DFT results

Formula; Space group; Theory; Near-Fermi-level density of states (DOS, window half-width ≈ 0.2 eV) [states/eV per atom]
IrNiSb; No. 129; LDA; 0.177